Calculated properties

At the PBE level, a sheet of HfZrN2Br2 (+6% uniaxial strain in its plane, at right angles to a shortest lattice vector, other dimensions held) shows a calculated minimum vertical band gap of 2.057 eV.